{"formula": "ZnNiP₄O₁₂", "sg": "C2/c", "case": "(100) face, top layer O (out of PO), then half a layer of Ni, O, P (out of PO) and O", "xc": "r2SCAN+U", "atom-projected moment m of the Ni atoms closest to the surface [μB]": 1.59}
{"formula": "beta-SiC", "case": "interstitial Pd", "xc": "DD-RSH-CAM", "remark": "further charges may be stable", "E_ZPL (electron capture, initial charge +1) [eV]": 1.32, "relaxation energy for electron capture in charge state +1 [eV]": 0.48, "average phonon energy ⟨ħω⟩ for electron trapping at a defect of charge +1 [meV]": 62, "classical activation energy for non-radiative electron capture by a centre of charge +1 [eV]": 0.36, "PL peak position for radiative electron capture by the +1 charge state [eV]": 0.83, "PL FWHM (300 K, electron capture, initial charge +1) [eV]": 0.45}
{"formula": "ZrO₂", "sg": "Pca2₁", "case": "O vacancy defect, 4a position with (x, y, z) = (0.13, 0.43, 0.36)", "xc": "HSE", "remark": "further charges may be stable", "ZPL energy for hole capture by the +1 charge state [eV]": 3.71, "relaxation energy E_rel (hole capture, initial charge +1) [eV]": 1.07, "average phonon energy for hole capture in charge state +1 [meV]": 53, "lower limit of the Huang-Rhys parameter for hole capture at q = +1": 20.2, "classical nonradiative hole-trapping barrier (defect charge +1 before capture) [eV]": 1.63, "PL peak position for radiative hole capture by the +1 charge state [eV]": 2.64}
{"formula": "η-TiNi₃", "sg": "P6₃/mmc", "xc": "r²SCAN", "enthalpy of formation [eV/atom]": -0.47, "measured": "formation enthalpy = -33.5 kcal/mol (hexagonal, 298 K)"}
{"formula": "Mo₂SbS₂", "sg": "P2₁/m", "case": "neutral S vacancy defect, Wyckoff position 2e at (0.74, 0.25, 0.01), S-rich limit", "xc": "r²SCAN", "energy of formation [eV]": 3.18}
{"formula": "Sc₂FeRh₅B₂", "sg": "P4/mbm", "case": "(210) face, top layer Rh₂B₂, then Rh and, on the other side, top layer Sc, then Sc and FeRh₃", "xc": "r²SCAN", "average surface energy of the two slab faces [J m⁻²]": 2.38, "directionally averaged mean tensile surface stress f [N/m]": 1.9}
{"formula": "c-In₂O₃", "case": "O vacancy defect paired with interstitial H", "xc": "HSE", "remark": "the atom fills the vacancy", "metastable transition level ε(+/2+) measured from the VBM [eV]": 1.79, "metastable transition level ε(+/2+) measured down from the CBM [eV]": 0.82}
{"formula": "Co₂ZnGa", "sg": "I4/mmm", "case": "(101) face, top layer Co, then Ga", "xc": "r²SCAN", "electron work function [eV]": 4.18}
{"formula": "YMn₂SiN", "sg": "Cmcm", "case": "Mn/Si site exchange, charge: 0", "xc": "r²SCAN", "swap energy ΔE_swap for two nearby atoms [eV]": 2.42}
{"formula": "SrY₂F₈", "sg": "C2/m", "case": "F vacancy defect, 8j site at (0.19, 0.14, 0.57), most favorable growth conditions for the defect", "xc": "r2SCAN with HSE06 band edges", "remark": "further charges may be stable", "energy of defect formation with the Fermi level at the gap centre [eV]": -1.96}
{"formula": "β-Si₃N₄", "case": "N-site O paired with a N vacancy defect", "xc": "HSE", "remark": "the host may rearrange around O_N–v_N(-4); O_N–v_N(-4) may not be converged", "defect magnetic moment μ in the q = -4 state [μB]": 0}
{"formula": "tetragonal Cu₂S", "case": "S-site P", "xc": "r2SCAN with HSE06 band edges", "number of unpaired electrons in the 0 charge state": 1, "number of unpaired electrons in the -1 charge state": 0.00}
{"formula": "ordered Cd₀.₅Zn₀.₅Te", "sg": "P3m1", "case": "Cd-site In, under the most favorable growth conditions for the defect", "xc": "r2SCAN+rVV10 with HSE06 band edges", "defect formation energy ΔH_D,q (q = +1, E_F = E_V) [eV]": -0.69, "defect formation energy ΔH_D,q (q = -1, E_F = E_V) [eV]": 2.40}
{"formula": "AgCuZnGeTe₄", "sg": "I-4", "case": "(101) face, top layer Ag, then Te and Zn and, on the other side, top layer Te, then Ge", "xc": "r2SCAN+rVV10", "average surface energy of the two slab faces [J m⁻²]": 0.53, "directionally averaged mean tensile surface stress f [N/m]": 0.2}
{"formula": "NiRh2Se4", "sg": "C2/m", "case": "(001) surface, ending in half a plane of Se over half a plane of Ni, half a plane of Se and Rh", "xc": "r²SCAN", "shift of the outer Se atoms toward the vacuum, relative to the slab midplane [Å]": -0.02}
{"formula": "SrMgSi", "sg": "Pnma", "case": "B on Si's site, in the growth that favours it most", "xc": "r2SCAN with HSE06 band edges", "defect formation energy ΔH_D,q (q = 0, E_F = E_V) [eV]": 2.29, "defect formation energy ΔH_D,q (q = -1, E_F = E_V) [eV]": 2.30}
{"formula": "Ba₃Sc₂O₅S", "sg": "P4/mmm", "case": "migration of the O vacancy, ion charge: -2, path: the easiest", "xc": "HSE06 on a learned potential's paths", "migration barrier [eV]": 0.58}
{"formula": "AuCu3-type YIn3", "sg": "Pm-3m", "case": "(100) surface, ending in 2 In over YIn", "xc": "r²SCAN", "electron work function [eV]": 4.21}
{"formula": "KAu(SO4)2", "sg": "C2/c", "case": "(110) surface, ending in K over 2 O, from the bulk band edges", "xc": "r²SCAN", "IP [eV]": 6.33}
{"formula": "BeZnSn2As4", "sg": "I-4", "case": "Cr on Sn's site, site 2d at 0 0.5 0.75, in the growth that favours it most", "xc": "r2SCAN with HSE06 band edges", "energy of defect formation with the Fermi level at the gap centre [eV]": 1.16}
{"formula": "Ba2Pd3AuSb4", "sg": "P-4m2", "case": "(001) surface, ending in Pd over 2 Sb and, on the other side, ending in Ba over Sb", "xc": "r2SCAN+rVV10", "average surface energy of the two slab faces [J m⁻²]": 1.03, "directionally averaged mean tensile surface stress f [N/m]": 0.2}
{"formula": "Sr₃AlSb₃", "sg": "Cmce", "case": "Sr self-interstitial", "xc": "r2SCAN+rVV10 with HSE06 band edges", "remark": "further charges may be stable", "number of unpaired electrons in the +2 charge state": 0.00, "number of unpaired electrons in the +1 charge state": 1}
{"formula": "wurtz-stannite Cu₂MgSiSe₄", "case": "Se-site N, 2a site, fractional coordinates 0, 0.7, 0.34, growth limit where the defect forms most readily", "xc": "r2SCAN with HSE06 band edges", "remark": "further charges may be stable", "energy of defect formation with the Fermi level at the gap centre [eV]": 2.04}
{"formula": "LuSAt", "sg": "Pmmn", "xc": "HSE", "theoretical E_g (1L) [eV]": 3.19}